tetragonal HfNi4As2 (P42/mnm) was studied in r²SCAN, where its N(E_F) equals 0.84 per eV per atom.
Within r²SCAN, Y3RuAu2 (P4/mmm) is found to have a N(E_F) of 0.56 per eV per atom.
tetragonal GeAs (I4mm) was studied in r²SCAN, where its N(E_F) equals 0.24 per eV per atom.
MnCo4Al3 (Pmmm) was studied in r²SCAN, where its N(E_F) equals 0.33 per eV per atom.
Within r²SCAN, triclinic Co2RhSe4 (P-1) is found to have a N(E_F) of 0.35 per eV per atom.
tetragonal La2IrPd3Ge4 (P-4m2) was studied in r²SCAN, where its N(E_F) equals 0.53 per eV per atom.
tetragonal Ba2Pd4Sn3As (P-4m2) was studied in r²SCAN, where its N(E_F) equals 0.49 per eV per atom.
Within r²SCAN, trigonal HfZrP2 (P-3m1) is found to have a N(E_F) of 0.29 per eV per atom.
Within r²SCAN, Zr2Au (C2/m) is found to have a N(E_F) of 0.76 per eV per atom.
YMg11 (I41/amd) was studied in r²SCAN, where its N(E_F) equals 0.36 per eV per atom.
NpCuAs2 (P4/nmm) was studied in r²SCAN, where its N(E_F) equals 0.33 per eV per atom.
Within r²SCAN, orthorhombic La3NiSn2 (Pnma) is found to have a N(E_F) of 0.37 per eV per atom.
LaAuSi2 (Cmcm) was studied in r²SCAN, where its N(E_F) equals 0.28 per eV per atom.
Within r²SCAN, monoclinic Pd6AgAu (C2/m) is found to have a N(E_F) of 1.07 per eV per atom.
DyZnIn (P63/mmc) was studied in r²SCAN, where its N(E_F) equals 0.57 per eV per atom.
monoclinic Pd2Pt3Al2 (C2/m) was studied in r²SCAN, where its N(E_F) equals 0.47 per eV per atom.